Computed values

K2Np2Se5 (Cmce, No. 64) was studied in r2SCAN+rVV10, where its E_above_hull equals 63 meV atom⁻¹, its cohesive energy equals 4.37 eV per atom, its density equals 6.31 g/cm³ and its formation energy with SOC equals -1.566 eV per atom.